Computed values

Q: What does r²SCAN give for BeSiP2 [I-42d]?
A: The elastic stiffness constant C11 is 175 GPa, the elastic stiffness constant C12 is 59.9 GPa, the elastic stiffness constant C13 is 62.2 GPa, the elastic stiffness constant C33 is 180 GPa, the elastic stiffness constant C44 is 92.6 GPa and the elastic stiffness constant C66 is 91.2 GPa.

Q: What does r²SCAN give for ordered In0.75Ga0.25N [No. 8]?
A: The elastic stiffness constant C11 is 246 GPa, the elastic stiffness constant C12 is 97.3 GPa, the elastic stiffness constant C13 is 110 GPa, the elastic stiffness constant C22 is 239 GPa, the elastic stiffness constant C23 is 107 GPa and the elastic stiffness constant C33 is 235 GPa.

Task: estimate the r²SCAN result for Pr3Si6N11 [No. 100].
Answer: elastic stiffness constant C11 314 GPa, elastic stiffness constant C12 133 GPa, elastic stiffness constant C13 73.1 GPa, elastic stiffness constant C33 293 GPa, elastic stiffness constant C44 95.3 GPa and elastic stiffness constant C66 146 GPa

Task: estimate the r²SCAN result for BaTeF6 [No. 43].
Answer: elastic stiffness constant C11 68.0 GPa, elastic stiffness constant C12 16.6 GPa, elastic stiffness constant C13 26.1 GPa, elastic stiffness constant C22 79.4 GPa, elastic stiffness constant C23 19.7 GPa and elastic stiffness constant C33 44.7 GPa

Task: estimate the r2SCAN+rVV10 and r2SCAN result for C3H9Cl3GaOP [No. 9].
Answer: elastic stiffness constant C44 5.7 GPa, elastic stiffness constant C55 10.7 GPa, elastic stiffness constant C66 2.6 GPa, elastic stiffness constant C15 -4.0 GPa, elastic stiffness constant C25 2.2 GPa and elastic stiffness constant C35 -4.6 GPa

Task: estimate the r²SCAN result for half-Heusler ZrRhBi.
Answer: elastic stiffness constant C11 214 GPa, elastic stiffness constant C12 95.0 GPa and elastic stiffness constant C44 55.5 GPa

Task: estimate the r2SCAN and PBEsol+U result for samarium iron aluminum sulfide (Sm3FeAlS7) [No. 173].
Answer: elastic stiffness constant C11 108 GPa, elastic stiffness constant C12 42.8 GPa, elastic stiffness constant C13 49.4 GPa, elastic stiffness constant C33 95.0 GPa and elastic stiffness constant C44 36.5 GPa

Q: What does r2SCAN+U and HSE06 give for FeGa2(PO4)3 [No. 5]?
A: The elastic stiffness constant C11 is 56.1 GPa, the elastic stiffness constant C12 is 18.3 GPa, the elastic stiffness constant C13 is 23.6 GPa, the elastic stiffness constant C22 is 59.9 GPa, the elastic stiffness constant C23 is 18.8 GPa and the elastic stiffness constant C33 is 91.8 GPa.

Task: estimate the r²SCAN result for ZnSnAsP [No. 9].
Answer: elastic stiffness constant C44 51.8 GPa, elastic stiffness constant C55 51.8 GPa, elastic stiffness constant C66 26.1 GPa, elastic stiffness constant C15 0.0 GPa, elastic stiffness constant C25 0.2 GPa and elastic stiffness constant C35 0.2 GPa

Q: What does r²SCAN give for BaW2TeO9 [No. 4]?
A: The elastic stiffness constant C46 is -2.9 GPa.

Q: What does r²SCAN give for rhombohedral BiAlO3 [R3c]?
A: The elastic stiffness constant C11 is 312 GPa, the elastic stiffness constant C12 is 111 GPa, the elastic stiffness constant C13 is 35.7 GPa, the elastic stiffness constant C33 is 240 GPa, the elastic stiffness constant C44 is 54.8 GPa and the elastic stiffness constant C14 is 40.4 GPa.

Q: What does r2SCAN+rVV10 and r2SCAN give for C24H20BRb [No. 121]?
A: The elastic stiffness constant C11 is 13.3 GPa, the elastic stiffness constant C12 is 8.4 GPa, the elastic stiffness constant C13 is 6.6 GPa, the elastic stiffness constant C33 is 22.6 GPa, the elastic stiffness constant C44 is 4.0 GPa and the elastic stiffness constant C66 is 8.8 GPa.